DFT results

| compound | space group | case | theory | result |
|---|---|---|---|---|
| TaN | P-62m | Be on N's site | r2SCAN | partial charge on beryllium from Bader analysis 0.94 e; local magnetic moment on Be 0 Bohr magnetons; defect relaxation volume 5.2 Å3; d_min(Be-Ta) 2.19 Å; d_min(Be-N) 2.79 Å |
| WC | P-6m2 | Be migration by the vacancy mechanism, on W's site, paired with a vacancy of W | r2SCAN | beryllium Bader net charge in the minimum-energy state 1.65 e; magnetic moment of Be in the lowest-energy state 0 Bohr magnetons; ground-state relaxation volume -3.6 Å3; d_min(Be-C) in the lowest-energy configuration 1.84 Å; d_min(Be-W) in the lowest-energy configuration 2.30 Å |
| wurtzite BeO | P63mc | B on Be's site, charge -1 | r2SCAN | average net Bader charge of 2 beryllium atoms at a distance of 2.7 Å from the defect centre 1.72 e; average net Bader charge of 2 beryllium atoms at a distance of 2.8 Å from the defect centre 1.72 e; q_Bader(Be) for one atom 3.3 Å from the defect center 1.72 e; average net Bader charge of 2 beryllium atoms at a distance of 3.4 Å from the defect centre 1.72 e; average net Bader charge of 2 oxygen atoms at a distance of 3.6 Å from the defect centre -1.72 e |
| vanadium nitride | No. 187 | interstitial Be diffusion | r2SCAN | QTAIM (Bader) net atomic charge of Be at the saddle point 1.47 e; m_Be at the TS 0 Bohr magnetons; transition-state relaxation volume 10.3 Å3; minimum Be-N distance at the transition state 1.51 Å; minimum Be-V distance at the transition state 1.83 Å |
| Ti2AlN | No. 194 | Be diffusion by exchange with a vacancy, Al-site substitutional–vacancy pair, vacancy also on the Al site | r2SCAN | beryllium Bader net charge in the minimum-energy state -0.50 e; magnetic moment of Be in the lowest-energy state 0 Bohr magnetons; ground-state relaxation volume -3.1 Å3; d_min(Be-Ti) in the lowest-energy configuration 2.80 Å; d_min(Be-Al) in the lowest-energy configuration 2.91 Å |
| 4H-silicon carbide | - | (Be_{Si} + F_{C}) complex, 4H polytype, charge -1, on the C site with 4 Si at 1.89 Å and the Si site with 4 C at 1.89 to 1.90 Å, atom: Be with 3 C at 1.81 to 1.86 Å and 1 F at 1.93 Å, part of the defect | r2SCAN | ground-state Bader charge of Be 1.65 e |
| wurtzite aluminum nitride | No. 186 | (Be_{Al} + Ti_{Al}) complex, charge 0, atom: Be with 4 N at 1.80 to 1.93 Å, part of the defect | r2SCAN | ground-state Bader charge of Be 1.70 e |
| ditungsten carbide | No. 162 | Be diffusion by exchange with a vacancy, W-site substitutional–vacancy pair, vacancy also on the W site | r2SCAN | QTAIM (Bader) net atomic charge of Be at the saddle point 1.62 e; m_Be at the TS 0 Bohr magnetons; transition-state relaxation volume -8.1 Å3; minimum Be-C distance at the transition state 1.91 Å; minimum Be-W distance at the transition state 2.44 Å |